Computed values

Within r2SCAN, rocksalt magnesium sulfide is found to have a hydrogenic donor ionization energy ED of 29.4 meV, an effective Bohr radius of a hydrogenic donor of 16.6 angstrom and an effective static dielectric constant seen by a point charge of 14.5. Within r2SCAN, LaKO2 (R-3m, no. 166) is found to have a hydrogenic donor ionization energy ED of 80.76 meV, an effective Bohr radius of a hydrogenic donor of 5.5 angstrom and an effective static dielectric constant seen by a point charge of 17.0. ordered GaSb0.125As0.875 (F-43m, no. 216) was studied in r2SCAN, where its hydrogenic donor ionization energy ED equals 2.8 meV, its effective Bohr radius of a hydrogenic donor equals 178.8 angstrom and its effective static dielectric constant seen by a point charge equals 14.3. PrKSe2 (R-3m, no. 166) was studied in r2SCAN+rVV10, where its hydrogenic donor ionization energy ED equals 80.3 meV, its effective Bohr radius of a hydrogenic donor equals 7.8 angstrom and its effective static dielectric constant seen by a point charge equals 12.0. InCu2BS4 (I-42m, no. 121) was studied in r2SCAN, where its hydrogenic donor ionization energy ED equals 25.3 meV, its effective Bohr radius of a hydrogenic donor equals 25.7 angstrom and its effective static dielectric constant seen by a point charge equals 11.0. ordered Mg0.75Zn0.25S (P-43m, no. 215) was studied in r2SCAN, where its hydrogenic donor ionization energy ED equals 87.9 meV, its effective Bohr radius of a hydrogenic donor equals 12.0 angstrom and its effective static dielectric constant seen by a point charge equals 6.8. Within r2SCAN, KYSe2O8 (I-4, no. 82) is found to have a hydrogenic donor ionization energy ED of 93.2 meV, an effective Bohr radius of a hydrogenic donor of 6.9 angstrom and an effective static dielectric constant seen by a point charge of 12.0. ordered In0.75Ga0.25P (P-43m, no. 215) was studied in r2SCAN, where its hydrogenic donor ionization energy ED equals 8.0 meV, its effective Bohr radius of a hydrogenic donor equals 72.1 angstrom and its effective static dielectric constant seen by a point charge equals 12.5.